Rh2NiInB (P4/mmm) / PET-OMat-S (machine-learned potential) / bulk modulus K: 180 GPa
TiIrO4 (Pmn21) / DFT-PBEsol (remark: doubtful: the average over energy may be far from the value at the Fermi level itself, and can even change the other way) / electronic DOS in a window of about ±0.4 eV centered on the Fermi energy: 0.318 states/eV per atom
BeCdSSe (P3m1), neutral S vacancy, 36-atom cell / r2SCAN+D3(BJ)-ATM / computed largest eigenvalue gap in the neighborhood of the Fermi level: 1.508 eV / computed energy gap between occupied and unoccupied states: 1.508 eV
MgPbSSe (P-6m2), P replacing S (PS) (next to 6 Mg), 1/8 substitution / r2SCAN+rVV10 (remark: doubtful: the moment doesn't fit the electron count, so bands are partly filled on this k-mesh) / total spin magnetic moment of the cell: 0.889 Bohr magnetons / largest on-site spin moment: 0.391 Bohr magnetons
Ta4Ga2N (010) (Pbam), 14.7 Å thick film / HSEsol+SOC / computed electronic band gap: 0.00 eV
Ag2TeI4 (100) (I4/m), 8.0 Å thick film / hybrid DFT (HSE06) / CBM depth below vacuum: 4.47 eV
Pd5Au4Bi (P4/mmm), (110) surface, 4.7 Å film / SevenNet-l3i5 (machine-learned potential) / surface energy per unit area: 0.77 J m⁻²
MnS6F2 (C2/m), atomically thin sheet, layer count 2 / r2SCAN+rVV10 (remark: not the ground state) / largest on-site spin moment: 4.364 Bohr magnetons
HfPo (10-10) (P63/mmc), 9.6 Å thick film / r2SCAN+SOC (remark: doubtful: the cells may differ in a second way, such as a distortion that only some of them made, so their differences needn't come from the stated change) / vacuum work function: 3.77 eV
Sr3Au2Ga4 (010) (C2/m), 9.0 Å thick film / HSEsol (remark: doubtful: it includes the strain energy of another functional's geometry) / surface energy per unit area: 0.95 J m⁻²
AgF3 (Im-3) / hybrid DFT (HSE06) / electronic DOS in a window of about ±0.4 eV centered on the Fermi energy: 0.199 states/eV per atom
TaV2W3 (P4/mmm), Mo replacing W (Mo_W) (next to 8 V and 6 W), 1/12 substitution / hybrid DFT (HSE06) / electronic DOS in a window of about ±0.4 eV centered on the Fermi energy: 0.694 states/eV per atom
LaRu2NiGa4 (R-3m) / DFT (r2SCAN) / enthalpy of formation: -0.46 eV atom⁻¹
CsTaAs2O8 (C2/m) / DD-PBE0 / computed electronic band gap: 6.58 eV
Mg2CdSe3 (Cc), As replacing Se (AsSe) (site 3 of 3), 16.7% As-doped / DFT (r2SCAN) (remark: doubtful: the moment doesn't fit the electron count, so bands are partly filled on this k-mesh) / computed largest eigenvalue gap in the neighborhood of the Fermi level: 1.763 eV / computed energy gap between occupied and unoccupied states: 0.000 eV
Ta3Ag2, (110)-oriented film, thickness ≈ 7 Å / hybrid DFT (HSE06) / electronic DOS in a window of about ±0.2 eV centered on the Fermi energy: 0.484 states/eV per atom
CsMnVCl6 (P312) / DFT (r2SCAN) / a: 6.398 angstrom / lattice parameter c: 7.866 angstrom
SrCoSi (P4/nmm), (100) surface, 5.8 Å film / mBEEF / electronic DOS in a window of about ±0.2 eV centered on the Fermi energy: 0.720 states/eV per atom
Fe6AlSi5 (Immm), (001) surface, 11.7 Å film / DFT (r2SCAN) (remark: doubtful: the cells may be in different spin or electronic states, so their differences needn't come from the stated change) / electronic DOS in a window of about ±0.2 eV centered on the Fermi energy: 0.505 states/eV per atom
Ga6AsP4Sb (P1) / MACE-MPA-0 (machine-learned potential) / average volume per atom: 22.5 Å³/atom
La6CoRhC8 (P-1) / WC (remark: doubtful: it includes the strain energy of another functional's geometry) / enthalpy of formation: -0.24 eV atom⁻¹
TiZnGa, (11-20)-oriented film, thickness ≈ 8 Å / DFT-PBEsol / computed electronic band gap: 0.00 eV
YLu3Zn4P4O4 (Pm) / vdW-DF2 (remark: doubtful: it includes the strain energy of another functional's geometry) / enthalpy of mixing ΔH_mix from the R-3m end members LuZnPO and YZnPO: 0.036 meV atom⁻¹
AgCu2, (11-20)-oriented film, around 8 Å thick, {211} surface in the parent cubic setting, substitutional Al on the outermost Ag sites / DFT-PBEsol / electronic DOS in a window of about ±0.2 eV centered on the Fermi energy: 0.369 states/eV per atom
In7P2As2Sb3 (P1) / hybrid DFT (HSE06) / computed largest eigenvalue gap in the neighborhood of the Fermi level: 0.211 eV / computed energy gap between occupied and unoccupied states: 0.211 eV
PdNiAu2Sn4 (P2/m) / r2SCAN+SOC / electronic DOS in a window of about ±0.4 eV centered on the Fermi energy: 0.391 states/eV per atom
VCr6 (C2/m) / DFT-PBEsol / average volume per atom: 11.4 Å³/atom
Mg2HfTiN4 (P2/m), neutral Hf-on-Ti antisite, 32-atom cell / hybrid DFT (HSE06) / computed largest eigenvalue gap in the neighborhood of the Fermi level: 1.684 eV / computed energy gap between occupied and unoccupied states: 1.684 eV
In5GaNAs5 (P1), Cd replacing In (CdIn) (site 5 of 5), 1/10 substitution / DFT (LDA) / computed energy gap between occupied and unoccupied states: 0.000 eV
EuPtGe (001) (P213), 6.5 Å thick film / DFT-PBEsol (remark: doubtful: the cells may differ in a second way, such as a distortion that only some of them made, so their differences needn't come from the stated change) / vacuum work function: 3.82 eV
Ir7Rh2 (P-31m) / DFT (LDA) / electronic DOS in a window of about ±0.2 eV centered on the Fermi energy: 1.037 states/eV per atom
Zr4FeCo (I422) / SOGGA / electronic DOS in a window of about ±0.4 eV centered on the Fermi energy: 1.080 states/eV per atom